formula; method; remark; ΔE(terrace → step foot) [eV]
single Pt atom adsorbed at an A-type, square-microfaceted step of Ir(111); r²SCAN+rVV10; -; -1.314
a single Hf adatom at a close-packed step of Mo(110); GGA-PBEsol; -; -1.072
single Ag atom adsorbed at an A-type, square-microfaceted step of Re(0001); r²SCAN+rVV10; -; -0.558
Al/Al(111), single adatom at an A-type step with alternating Al and Cu edge atoms; r²SCAN+rVV10; the added element's arrangement is assumed; -0.842
a single Ag adatom at a close-packed step of Au(100); r²SCAN+rVV10; -; -0.236
Au/Pt(111) (single adatom, B step, triangular microfacet); RPBE; the program warned about an electronic state; -0.428
a single Bi adatom at a B step (with a triangular microfacet) of Rh(111); r²SCAN+rVV10; the slab's magnetism may be an artefact; -0.684
Ni/Cu(111) (single adatom, B step, triangular microfacet); GGA-PBEsol; -; -0.895